DFT results

rutile SnO₂, (001) surface, d_slab = 6.4 Å
functional: vdW-DF-cx
CBM depth below vacuum: 6.02 eV
experiment: SnO2 (P42/mnm): electron affinity 4.8 eV

CaGaGeH in P3m1, (112̄0) surface, d_slab = 6.2 Å
functional: revPBE
CBM depth below vacuum: 3.60 eV

wurtzite GaP in P6₃mc, (101̄0) surface, d_slab = 10.1 Å
functional: revPBE
CBM depth below vacuum: 3.73 eV
experiment: GaP (F-43m): electron affinity 4 eV (300 K)

CsRbCu₂O₄ in Amm2, (010) surface, d_slab = 12.7 Å
functional: PBEsol
CBM depth below vacuum: 3.28 eV

HfTiO₄ in I4̄m2, (100) surface, d_slab = 5.9 Å
functional: HSE06
CBM depth below vacuum: 3.58 eV

Hg₂SSe in Pmc2₁, (110) surface, d_slab = 11.0 Å
functional: PBEsol
CBM depth below vacuum: 4.99 eV

alpha-SnO in P4/nmm, sheet, 4 layers
functional: LDA
CBM depth below vacuum: 4.06 eV
experiment: SnO (P4/nmm): electron affinity 3.8 eV (printed film about 4 nm thick, UPS)

HfO2 in Pca21, (100) surface, 5.2 Å film
functional: PBE
CBM depth below vacuum: 3.13 eV
experiment: HfO2 (phase not stated): electron affinity 2.5 eV

LaBO3, (010) film, about 8 Å thick, with S for the outermost O
functional: PBEsol
CBM depth below vacuum: 3.40 eV

GeSiO₄ in P2₁/c, (001) surface, d_slab = 7.0 Å
functional: PBEsol
CBM depth below vacuum: 4.37 eV

3R-WS₂, ultrathin sheet, 1-layer-thick film
functional: vdW-DF
CBM depth below vacuum: 4.16 eV

Ga2TeS, sheet
functional: PW91
CBM depth below vacuum: 4.16 eV

Sc₄InN₅ in C2/m, (100) surface, d_slab = 13.8 Å
functional: HSEsol
CBM depth below vacuum: 3.23 eV

Sc5InN6 in Cmmm, (010) surface, 20.5 Å film
functional: vdW-DF-cx
CBM depth below vacuum: 3.48 eV

CdPSe3 in R-3, sheet, 1 layer
functional: HSE06
CBM depth below vacuum: 3.87 eV

Sc2Se3 in Pnma, (010) surface, 5.7 Å film
functional: r2SCAN
CBM depth below vacuum: 4.58 eV

CdZnO2 in P3m1, (11-20) surface, 5.2 Å film
functional: PBE+D4
CBM depth below vacuum: 4.67 eV

monoclinic KO₃Cl, (010) surface, d_slab = 11.2 Å
functional: PBEsol
CBM depth below vacuum: 1.63 eV

2H-SiC, (112̄0) surface, 9.2-Å-thick slab passivated with hydrogen
functional: PBEsol
CBM depth below vacuum: 2.40 eV

Sb₂SSeTe in R3m, ultrathin sheet, 1-layer-thick film
functional: LDA
remark: doubtful
CBM depth below vacuum: 4.31 eV

WMoTe₄ in Pmma, ultrathin sheet, thickness of 3 layers
functional: rev-vdW-DF2
CBM depth below vacuum: 3.93 eV

Y₂O₃ in R3̄c, (0001) surface, d_slab = 14.9 Å
functional: LDA
CBM depth below vacuum: 1.30 eV
experiment: Y2O3 (Ia-3): electron affinity 1.84 eV

WMoO₆ in Amm2, ultrathin sheet, 1-layer-thick film
functional: r2SCAN
remark: doubtful
CBM depth below vacuum: 8.66 eV

InGaAsSb in R3m, (112̄0) surface, d_slab = 6.5 Å
functional: PBE
CBM depth below vacuum: 4.52 eV

Li₄Cl₃Br in C2/m, (010) surface, d_slab = 9.1 Å
functional: HSE06@PBE
CBM depth below vacuum: 1.43 eV

BiCuSeO in P4/nmm, (100) surface, d_slab = 3.9 Å
functional: HSE06
CBM depth below vacuum: 3.04 eV

Ga3Al2P5 in R3m, (11-20) surface, 3.9 Å film
functional: r2SCAN+D3(BJ)
CBM depth below vacuum: 3.68 eV

YSc₂Al₂N₅ in C2/m, (100) surface, d_slab = 18.4 Å
functional: PBE
CBM depth below vacuum: 4.65 eV

InGaS₂ in R3m, ultrathin sheet, thickness of 3 layers
functional: PBEsol+D3
remark: doubtful
CBM depth below vacuum: 4.16 eV

HfC in P6₃/mmc, (0001) surface, d_slab = 4.6 Å
functional: PBE
CBM depth below vacuum: 2.85 eV

GeIBr, sheet
functional: PBE
CBM depth below vacuum: 3.92 eV

zinc-blende CdSe in F-43m, (110) surface, 6.4 Å film
functional: PBEsol
CBM depth below vacuum: 4.15 eV
experiment: CdSe (P63mc): electron affinity 4.95 eV (approximate value)